First-principles data

P-4m2 InGaP2(001) [zincblende (100)] on I-42d CdSnP2(100), fit 4 / hybrid DFT (HSE06) (remark: not checked against measurements) / Ev(InGaP2) - Ev(CdSnP2) -0.03 eV / Ec(InGaP2) - Ec(CdSnP2) 0.56 eV
orthorhombic NaMgF3(001)/cubic PbSe(110) stack / r2SCAN+rVV10 with HSE06 band edges / Ev(NaMgF3) - Ev(PbSe) -5.75 eV